DFT results

With GLLB-SC, we obtain for a 2D sheet of PbTiBr<sub>6</sub> (uniaxial strain ε<sub>xx</sub> = +0.8%, x ∥ shortest lattice vector) a mean electron mass of 5.04 m_e.

Calculations on monoclinic MgZnAs<sub>2</sub>O<sub>7</sub> (space group C2/m) (C2 site ordering, fraction of unlike pairs = 67%) with PBEsol+D3 yield a mean electron mass of 0.34 m_e.

Calculations on trigonal ordered Cd<sub>0.25</sub>Zn<sub>0.75</sub>S (space group P3m1) (+4.5% shear deformation between [0001] and [11-20]) with DFT-PBE yield a mean electron mass of 0.16 m_e.

Calculations on rhombohedral PbSc<sub>2</sub>ZrO<sub>6</sub> (space group R32) (at p = 4 GPa) with DFT-PBEsol yield a mean electron mass of 0.72 m_e.